Compound; Space group; System; Method; Work of adhesion to MgO(001) by r2SCAN [J/m²]
Bi3Sc6Sr; P4mm, No. 99; partner: MgO(001); r2SCAN; 1.69